crystal, space group, system, theory, remark, result
Sb4Se2S, "R-3m, no. 166", -, "Meep, on r2SCAN+D4", -, wire-grid PER at 193 nm 8.2 dB; wire-grid transmittance T at λ = 193 nm 23 %
ordered In0.75Al0.25As, "P-43m, no. 215", "gap: HSE06, wavelength: 193, period: 100, width: 30, height: 300", "Meep, on r2SCAN+rVV10 with the gap of HSE06", -, wire-grid PER at 193 nm 39.8 dB; wire-grid transmittance T at λ = 193 nm 17 %
Fe3Co4Si, "I4/mmm, no. 139", -, "Meep, on r2SCAN", -, wire-grid PER at 193 nm 21.6 dB; wire-grid transmittance T at λ = 193 nm 27 %
Tm3MgRh4, "R-3m, no. 166", "gap: HSE06, wavelength: 193, period: 100, width: 30, height: 150", "Meep, on r2SCAN", -, wire-grid PER at 193 nm 20.5 dB; wire-grid transmittance T at λ = 193 nm 29 %
Li2PbGeS4, "I-42m, no. 121", "gap: HSE06, wavelength: 193, period: 100, width: 30, height: 225", "Meep, on r2SCAN+rVV10 with the gap of HSE06", -, wire-grid PER at 193 nm 53.0 dB; wire-grid transmittance T at λ = 193 nm 14 %
cubic BAs, -, -, "Meep, on r2SCAN+U+rVV10 with the gap of HSE06", -, wire-grid PER at 193 nm 31.9 dB; wire-grid transmittance T at λ = 193 nm 41 %
Bi2Te, P-3m1, -, "Meep, on r2SCAN+D4", -, wire-grid PER at 193 nm 7.4 dB; wire-grid transmittance T at λ = 193 nm 21 %
Ge2Sb2Se5, "P-3m1, no. 164", -, "Meep, on r2SCAN+D4 with the gap of HSE06", -, wire-grid PER at 193 nm 5.6 dB; wire-grid transmittance T at λ = 193 nm 20 %
Sc2CuSi3, "P6/mmm, no. 191", -, "Meep, on r2SCAN", -, wire-grid PER at 193 nm 19.9 dB; wire-grid transmittance T at λ = 193 nm 34 %
BaSrAuN, Cmcm, "gap: HSE06, wavelength: 193, period: 100, width: 30, height: 150", an index that was given by hand, with an index that was given by hand, wire-grid PER at 193 nm 20.5 dB; wire-grid transmittance T at λ = 193 nm 29 %; film RI at 193 nm 1.70; film extinction coefficient at 193 nm 1.18
LaSm2Co, "Pnma, no. 62", -, "Meep, on r2SCAN", -, wire-grid PER at 193 nm 7.8 dB; wire-grid transmittance T at λ = 193 nm 24 %
cubic Laves phase NpIr2, -, -, "Meep, on r2SCAN", -, wire-grid PER at 193 nm 18.0 dB; wire-grid transmittance T at λ = 193 nm 31 %
Hf4Co, Cmcm, -, "Meep, on r2SCAN", -, wire-grid PER at 193 nm 18.2 dB; wire-grid transmittance T at λ = 193 nm 29 %
9R Li, R-3m, -, "Meep, on r2SCAN", -, wire-grid PER at 193 nm -15.0 dB; wire-grid transmittance T at λ = 193 nm 2 %
BaSrZnWO6, "F-43m, no. 216", "gap: G0W0, wavelength: 193, period: 100, width: 30, height: 150", "Meep, on r2SCAN with the gap of G0W0@r2SCAN", -, wire-grid PER at 193 nm 39.6 dB; wire-grid transmittance T at λ = 193 nm 19 %
ordered In0.75Al0.25Sb, "P-43m, no. 215", -, "Meep, on r2SCAN", -, wire-grid PER at 193 nm 9.1 dB; wire-grid transmittance T at λ = 193 nm 28 %
NiTaO4, I41md, "gap: G0W0, wavelength: 193, period: 100, width: 30, height: 150", "Meep, on r2SCAN with the gap of VASP's G0W0@r2SCAN", -, wire-grid PER at 193 nm 17.8 dB; wire-grid transmittance T at λ = 193 nm 26 %
chalcopyrite CuAlTe2, -, -, "Meep, on r2SCAN with the gap of HSE06", -, wire-grid PER at 193 nm 24.5 dB; wire-grid transmittance T at λ = 193 nm 34 %
Ba2Zn2As3, "C2/m, no. 12", -, "Meep, on r2SCAN with the gap of HSE06", -, wire-grid PER at 193 nm 16.8 dB; wire-grid transmittance T at λ = 193 nm 29 %
moncheite (PtTe2), -, -, "Meep, on r2SCAN+D4", -, wire-grid PER at 193 nm 19.1 dB; wire-grid transmittance T at λ = 193 nm 28 %
In5Te, "Cm, no. 8", -, "Meep, on r2SCAN", -, wire-grid PER at 193 nm 3.6 dB; wire-grid transmittance T at λ = 193 nm 25 %
Mg3Ga3Al, "Imm2, no. 44", -, "Meep, on r2SCAN", -, wire-grid PER at 193 nm 2.3 dB; wire-grid transmittance T at λ = 193 nm 30 %
ferrite (Fe), -, -, "Meep, on r2SCAN", -, wire-grid PER at 193 nm 6.1 dB; wire-grid transmittance T at λ = 193 nm 21 %
La3GaSe6, "Cmc2_1, no. 36", -, "Meep, on r2SCAN with the gap of HSE06", -, wire-grid PER at 193 nm 27.2 dB; wire-grid transmittance T at λ = 193 nm 29 %
pyrochlore Lu2Mn2O7, -, -, "Meep, on r2SCAN+U with the gap of HSE06", -, wire-grid PER at 193 nm 22.0 dB; wire-grid transmittance T at λ = 193 nm 29 %
Ba8Bi4H2O, "I4/mmm, no. 139", -, "Meep, on r2SCAN with the gap of HSE06", -, wire-grid PER at 193 nm 12.1 dB; wire-grid transmittance T at λ = 193 nm 24 %
Y3CBi, Pm-3m, -, "Meep, on r2SCAN+rVV10", -, wire-grid PER at 193 nm 13.0 dB; wire-grid transmittance T at λ = 193 nm 27 %
TaMnP, "Pnma, no. 62", -, "Meep, on r2SCAN", -, wire-grid PER at 193 nm 27.9 dB; wire-grid transmittance T at λ = 193 nm 28 %
UPd6Cu, P4/mmm, -, "Meep, on r2SCAN", -, wire-grid PER at 193 nm 14.6 dB; wire-grid transmittance T at λ = 193 nm 28 %
cubic NiAs2, -, -, "Meep, on r2SCAN", -, wire-grid PER at 193 nm 13.6 dB; wire-grid transmittance T at λ = 193 nm 27 %
GdTeBr, "Pmmn, no. 59", -, "Meep, on r2SCAN with the gap of HSE06", -, wire-grid PER at 193 nm 36.7 dB; wire-grid transmittance T at λ = 193 nm 28 %
ErZrMn4Si4, "P4/mmm, no. 123", -, "Meep, on r2SCAN", -, wire-grid PER at 193 nm 26.4 dB; wire-grid transmittance T at λ = 193 nm 29 %